{"formula": "UNi2P2", "sg": "I4/mmm", "case": "+2.25% uniaxial strain along [110]", "xc": "hybrid DFT (HSE06)", "net moment [μB/atom]": 0.48}